DFT results

When Mg2Zn2S3Se [P3m1] is calculated with r²SCAN, the volume is 21.9 Å³/atom.